Calculated properties

Crystal  Case  Theory  Remark  Result
a-SiOC (9 at.% C, H-free, Si42C10O64 supercell)  reaction Si-C + H2O → Si-OH + H-C of one molecule with one Si-C bond, at one 2.05 Å bond picked for a low transition state, with the attacked Si bonded to 2 O and 2 C, and the leaving C to 4 Si at angles of 100°, 101° and 113° to the bond, at the transition state  r2SCAN+rVV10  the glass is a bond-switching model  Bader charge on the attacked Si atom 3.04 e; leaving C Bader charge -2.67 e; Bader charge on the O atom of the molecule -1.40 e; net atomic charge of the transferred H from Bader analysis 0.64 e
a shorted capacitor of polar (Pca21) Hf0.5Zr0.5O2 (001) between Ir(110) electrodes  8 cation planes thick, ordered alloy, fcc Ir strained to fit the film, abrupt single-domain model, polarization counted from cubic fluorite  r2SCAN+rVV10  the same calculation in HSE06 missed its lab check  electron barrier height for polarization directed away from the interface 2.27 eV; electron Schottky barrier height with polarization pointing toward the interface 2.36 eV; hole Schottky barrier height with polarization pointing away from the interface 2.33 eV; Φ_p (P pointing toward the interface) 2.24 eV
reaction Ir(C2H4)(Cp)* → Ir(Cp)* + C2H4* on Si-terminated IrSi(011) (axes b < a < c)  -  harmonic transition-state theory on optB88-vdW//rev-vdW-DF2  the same calculation in rev-vdW-DF2 missed its lab check on barriers  log10(k_1/s⁻¹), forward step, T = 200 °C 5.1; log10(k_1/s⁻¹), forward step, T = 300 °C 6.4; log10(k_1/s⁻¹), forward step, T = 400 °C 7.3; log10 of the reverse rate coefficient in s⁻¹ per surface site at 300 °C, for unit coverages of the reacting species -0.1
amorphous InGaZnO4 of low density (5.53 g/cm³)  Ga atom (bonded to 4 O; 2.90 Å from the defect) at an O vacancy (charge 0; the missing O was bonded to 2 In and 1 Ga; nearest metals In at 1.5 Å, In at 2.0 Å, Ga at 2.9 Å, Ga at 3.2 Å and In at 3.2 Å)  HSE06 on r2SCAN geometries  such values missed their lab check; a learned potential made the glass  gallium-71 quadrupolar coupling C_Q 15.1 MHz